Task: estimate the HSE06 (relaxed in HSE06) result for interstitial H in amorphous In-Si oxide (In:Si = 5:1) (mean over sites) (remark: a learned potential made the glass; not checked against measurements; some of its traps are shallow in r2SCAN, and may ionise in a larger cell).
Answer: E_rel of OH next to two trapped electrons (charge -1, hydride taken as zero) -0.75 eV

Task: estimate the HISS result for H_i in a-Sn-Zn-O (Sn:Zn = 1:1) (averaged over sites) (remark: a learned potential made the glass; not checked against measurements; some of its traps are shallow in r2SCAN, and may ionise in a larger cell).
Answer: E_rel of OH next to two trapped electrons (charge -1, hydride taken as zero) -0.62 eV